Calculated properties

formula  space group  system  method  remark  result
bare W(110) slab  -  tetrakis(dimethylamido)hafnium adsorbed on a full inhibitor layer of trichloro(propyl)silane (bound by Si(nPr)Cl3 → SiC3H7* + 3 Cl*; 1.3 per nm²), 10 Pa gas pressure, 1.48 nm² cell  transition-state theory on r2SCAN+rVV10  not checked against measurements; the inhibitors move aside, over an unknown barrier; with estimated vibrations  log10 of the equilibrium fractional coverage by the intact molecule at 250 °C, ignoring reactions -3.8
magnesium monoxide  -  O$_{i}$, lowest-energy configuration for each charge state  HSE06  not checked against measurements  lowest principal elastic dipole moment at charge 0 (positive sign: defect expands the lattice) 10.8 eV; intermediate eigenvalue of the elastic dipole tensor in charge state 0 (positive for lattice expansion) 10.8 eV; largest eigenvalue of the defect force-dipole tensor at charge 0 (positive when the defect expands the lattice) 21.3 eV
surface reaction CH$_{3}$N(CH$_{3}$)CH$_{2}$CHN(CH$_{3}$)CH$_{3}$_ads → CH$_{3}$N(CH$_{3}$)CH$_{2}$CN(CH$_{3}$)CH$_{3}$_ads + H_ads on single-crystal Co(0001)  -  -  harmonic transition-state theory on RPBE//rev-vdW-DF2  -  log10 of the rate constant of the forward reaction in s⁻¹ at 200 °C 8.2; log10 of the rate constant of the forward reaction in s⁻¹ at 300 °C 9.0; log10 of the rate constant of the forward reaction in s⁻¹ at 400 °C 9.7; log10 of the reverse rate coefficient in s⁻¹ per surface site at 300 °C, for unit coverages of the reacting species 7.1
a-InGaZnO$_{4}$  -  In atom (bonded to 5 O; 2.52 Å from the defect) at interstitial H (charge +1; as a hydroxyl; nearest metals In at 2.3 Å, Ga at 2.4 Å, In at 2.5 Å, Ga at 2.6 Å and Ga at 2.9 Å)  LAK on r2SCAN geometries  such values missed their lab check, which had only other elements; a learned potential made the glass  ¹¹⁵In NQCC (C_Q) 97 MHz
the asymmetric 70° grain boundary (-1 -4 5 14)/(3 -2 -1 0) in hcp Zn  -  -  r2SCAN  a lower structure may exist; may depend on the cell's size  largest interstitial void radius (void center to nearest nucleus) 2.22 angstrom
a Si vacancy near the interface of SiO2 on the polar faces of 4H-SiC  -  5.8 Å into the 4H-SiC from interface 1, the Si face, (0001), of 4H-SiC against SiO2, at a site bonded to 4 C, Fermi level at the VBM of 4H-SiC, against Si  r2SCAN  one site in one model; the defect moves or rebonds away from this site; not checked against measurements  defect formation energy in charge state +2 4.13 eV; defect formation energy in charge state +1 5.10 eV; defect formation energy in charge state 0 6.68 eV
a-In–Ga–Zn–O with cation ratio In:Ga:Zn = 3:1:2  -  In atom (bonded to 5 O; to 6 O without the defect; 2.10 Å from the defect) at an O vacancy holding one H (charge -1; as H on metal; the missing O was bonded to 3 In and 1 Zn; nearest metals In at 1.7 Å, In at 2.1 Å, In at 2.5 Å, In at 2.7 Å and Zn at 3.7 Å)  LAK on r2SCAN geometries  such values missed their lab check, which had only other elements; a learned potential made the glass; it may ionize in a larger cell; metals trap two of the electrons, and in HSE06 such forms are almost never as stable as charge +1; the sign means little, as η is near 1  ¹¹⁵In NQCC (C_Q) 195 MHz
surface reaction NBN_ads → BN_ads + N_ads on single-crystal Ir(211)  -  -  optB88-vdW//rev-vdW-DF2  the same calculation in rev-vdW-DF2 missed its lab check; the barrier may be too low, as DFT didn't follow the whole path  activation energy from the adsorbed reactant 0.59 eV
a-In–Ga–Zn–O with cation ratio In:Ga:Zn = 1:1:4  -  O atom (bonded to 1 Ga and 2 Zn; 2.93 Å from the defect) at an O vacancy holding one H (charge +1; as H on metal; the missing O was bonded to 2 Ga and 1 Zn; nearest metals Zn at 1.9 Å, Ga at 1.9 Å, Ga at 1.9 Å, Ga at 3.2 Å and Ga at 3.4 Å)  r2SCAN  not checked against measurements; a learned potential made the glass; without the cell's charged background, about 0.2 eV higher per unit of positive charge; with the core hole its sign may differ  O 1s binding energy shift without final-state effects, relative to the O average in the defect-free film -0.09 eV; initial-state O 1s core-level shift (CLS) from the same atom's binding energy in the pristine structure 0.26 eV
β-Si3N4(0001) with 6.0 NH2 and 6.0 NH per nm²  -  etch step (*N)2(*NH)Ge(NH2) + HF(g) + H2O(g) → (*N)2(*NH)GeF + H2O(g) + NH3(g) (HF replacing NH2, with H2O as the proton's relay; Ge in place of the reacting Si atom), 1.50 nm² cell  r2SCAN+rVV10  this method missed its lab check on barriers  intrinsic activation barrier (referenced to the adsorbed reactants) 0.77 eV; ΔE$_{TS}$ vs. isolated reactants -0.64 eV; activation energy of the reverse reaction starting from the adsorbed products 0.82 eV; overall reaction barrier, taken as the greatest climb from any state to a later one on the energy profile including desorption 0.80 eV
reaction Cu(hfac)(cod)* + H* → Cu(cod)* + Hhfac* on Cu(111)  -  Hhfac: hexafluoroacetylacetone (enol), cod: 1,5-cyclooctadiene, hfac: hexafluoroacetylacetonate  harmonic transition-state theory on rev-vdW-DF2  this method missed its lab check on barriers; DFT didn't follow the whole path  log10 of the forward rate constant in s⁻¹ at 200 °C, per site at unit coverages 8.1; log10 of the forward rate constant in s⁻¹ at 300 °C, per site at unit coverages 9.1; log10 of the forward rate constant in s⁻¹ at 400 °C, per site at unit coverages 9.9
dissociation of Si(CH$_{3}$)$_{2}$(OC(CH$_{3}$)(CHC(CH$_{3}$)(O)))* into Si(CH$_{3}$)(OC(CH$_{3}$)(CHC(CH$_{3}$)(O)))* and CH$_{3}$* on Ru(0001)  -  -  rev-vdW-DF2  -  r(Si···C) of the scissile bond in the transition structure 2.30 angstrom; TS imaginary mode frequency with a frozen slab (absolute value) 162 cm-1; q$_{ads}$(TS), net Bader charge -0.43 e; change in forward activation energy on including zero-point energy -0.03 eV
oxygen vacancy near the interface of (0001)-oriented GaN with Al$_{2}$O$_{3}$  -  4.8 Å into the amorphous Al2O3 from interface 1, the Ga face, (0001), of GaN against Al2O3, total charge +1, reaction: H in the O vacancy → the vacancy + H on a nearby anion  HSE06  one path at one site in one model; not checked against measurements  forward activation energy 2.03 eV; reverse reaction barrier 1.28 eV; energy of the final state relative to the initial state 0.75 eV
freestanding nanosheet of polar Pmn2_1-phase HfO$_{2}$ with (100) faces and 3 cation layers  -  clean slab, indexed to a 3.4 × 5.1 × 3.8 Å bulk cell  r2SCAN+rVV10  not checked against measurements; it may have no barrier to the lower form; only metastable  mean bond length in cation plane 1 from each surface, averaged over both sides 2.048 angstrom; mean bond length in cation plane 2 from each surface, averaged over both sides 2.106 angstrom
elemental silicon  -  As$_{Si}$–C$_{i}$, lowest-energy configuration for each charge state  r2SCAN  -  relaxation volume of the defect with charge +1, electron chemical potential at the VBM 10.2 Å^3; trace of the relaxation volume tensor for q = +1, E$_{F}$ at the CBM 7.4 Å^3; min. slope of formation energy vs. (001) biaxial tensile strain across orientational variants of the defect, q = +1, E$_{F}$ = VBM -186 meV/%; maximum dE_f/dε over defect orientations for biaxial tensile strain in the (001) plane, q = +1, E$_{F}$ at the VBM 102 meV/%; strain derivative of the defect formation energy for uniaxial stress along [110] (tensile strain positive), charge state +1, E$_{F}$ at the VBM, minimum over defect orientations -96 meV/%; maximum strain derivative of the defect formation energy over orientations, uniaxial tension along [110], charge state +1, Fermi level at the VBM 98 meV/%
alpha-aluminum(III) oxide  -  Ru$_{Al}$, net magnetization 1 μB (q = -4), 0 μB (q = -5)  r2SCAN  one charge is never the lowest (negative U); an unsure charge correction; such values missed their lab check  Franck–Condon shift d$_{FC}$ in charge state -4, from the geometry of charge state -5 1.29 eV; electron–phonon coupling strength (Huang–Rhys factor) in charge state -4, from the geometry of charge state -5 23; effective vibrational quantum ħΩ at charge -4 along the generalized coordinate Q between charge states -4 and -5 47 meV; Franck–Condon shift d$_{FC}$ in charge state -5, from the geometry of charge state -4 1.29 eV; electron–phonon coupling strength (Huang–Rhys factor) in charge state -5, from the geometry of charge state -4 23; effective vibrational quantum ħΩ at charge -5 along the generalized coordinate Q between charge states -4 and -5 48 meV
formation of the Br⁺ fragment ion from gaseous SiClBr$_{2}$⁺ by neutral loss of SiClBr  -  -  ωB97M-V//ωB97X-D3(BJ)  not checked against measurements  ΔE of dissociation at 0 K 6.07 eV
shorted MIM structure with TiN(001) plates and a (001)-oriented P4mm KNbO$_{3}$ insulator  -  17 cation planes thick, ending in KO, rock-salt TiN strained to fit the film, abrupt single-domain model, polarity named as it started  r2SCAN+rVV10  not checked against measurements; the electrode is strained by up to 6.0%; the film lost most of its polarization as it relaxed  through-thickness strain in the middle of the film relative to bulk strained to the same in-plane lattice -0.9 %
bulk crystalline GaF$_{3}$  R-3c  etch reaction GaF3(s) + HCOOH(g) → GaF2(HCOO)(g) + HF(g)  RPBE//r2SCAN+rVV10  only r2SCAN+rVV10 has a lab check's verdict  ΔE$_{overall}$ per atom removed 0.88 eV
the gas-phase dissociation SiH3(OtBu) → SiH2(OtBu) + H  -  -  CCSD(T)//ωB97X-D3(BJ)  not checked against measurements  BDE at 0 K 3.93 eV
amidinate ligand loss from adsorbed Al(iPr-amd)I2 to give AlI$_{2}$* and iPr-amd* on the mixed Al–Co termination of CoAl(110)  -  iPr-amd: N,N'-diisopropylacetamidinate  r2SCAN+rVV10//rev-vdW-DF2  this method puts whole depositions too far uphill; an adsorbate has partly split; a bond is so stretched that an adsorbate may be little more than its pieces; the slab's lower magnetic state isn't used  ΔE of reaction with adsorbates at infinite separation 0.82 eV
splitting of chemisorbed CH$_{3}$NH into adsorbed CH$_{3}$N and a hydrogen adatom on Al-terminated θ-CuAl$_{2}$(001)  -  -  optB88-vdW//rev-vdW-DF2  not checked against measurements  ΔE of reaction with adsorbates at infinite separation -0.32 eV
silicon (space group Fd-3m) substitutionally doped with boron to 7.7×10²⁰ atoms/cm³ (1.56 atomic percent)  -  neutral dopants arranged periodically, fixed undoped r2SCAN cell, without spin-orbit interaction  r2SCAN  the same calculation in HSE06 missed its lab check  optical m* (undoped host, RBA, same hole density p) 0.365 m₀; ħω_p (unscreened, undoped host in the RBA, equal hole density) 1.71 eV
prereaction complex for gas-phase formation of RhH(CH$_{2}$CHCH$_{2}$)Cl(CO) from Rh(CH$_{2}$CHCH$_{2}$)(CO) and HCl by oxidative addition (OA)  -  S = 0  PW6B95-D3(BJ)//ωB97X-D3(BJ)  not checked against measurements  relative enthalpy ΔH at 298 K (isolated reactants taken as zero) -51.1 kJ mol⁻¹